RPBE//rev-vdW-DF2 run on ScCp2Cl adsorbed on Al/Sc-terminated Al3Sc(111) precovered with 10.3 H per nm², surface cell area 2.03 nm² (remark: the same calculation in rev-vdW-DF2 missed its lab check on clean surfaces) finished: ΔE_ads (negative for stable adsorption) = 0.15 eV, ΔΔE_ads vs. clean surface (positive = weaker binding) = 0.32 eV
r2SCAN+rVV10 run on Si0.5Ge0.5(100), with OH on each dimer's Si and H on its Ge, on alternate sides of the row, C atom (in C2H6In; bonded to 3 H and In; one of 2 alike) of the adsorbed product of the step O-H* + InMe3 → O-InMe2* + CH4, coverage 0.82 per nm² (remark: one random arrangement of the alloy; the product may have lower forms) finished: carbon–hydrogen bond length = 1.09 Å, carbon–indium bond length = 2.13 Å, vertical distance above the highest heavy atom of the adsorbate-free surface = 2.1 Å